SCAN+rVV10 predicts that RuIrNi4Al2C (space group P4mm) (superlattice, 1/1 stacking) has an electronic density of states near the Fermi level (within about 0.4 eV) of 0.588 states/eV per atom.